crystal	space group	case	method	frequency below which heat is carried (50%) [cm-1]	frequency below which heat is carried (90%) [cm-1]
P₂S₆V	P1	300 K	r2SCAN+rVV10	55	107
CuOP₂Y₂	C2/m	300 K	r2SCAN	49	178
N₅NbSr₅	Pbcm	300 K	r2SCAN	48	134
Sr₂NCl (strontium nitride chloride)	R3̄m	300 K	r2SCAN	76	143
FeGaO₆Te	P3̄1c	300 K	r2SCAN+U	80	231
full-Heusler AlFe₂Nb	-	600 K	r2SCAN	156	279
BeLa₃S₇Sb	P6₃	300 K	r2SCAN	33	93
x-Ca2SiO4	P21/c	at 300 K	r2SCAN	61	273